First-principles data

PBEsol on r2SCAN+rVV10 geometries run on polar o-phase (Pca21) ZrO2 (001) film with 12 layers of metal ions and vacuum on both sides, polar c axis, 1 O²⁻ moved from the negative face to the positive face per 1×2 surface supercell of 53 Å² (remark: not checked against measurements; rough, as the bare film leaves this phase) finished: formation energy per surface charge pair, referenced to the bare film (negative values are favorable) = 1.968 eV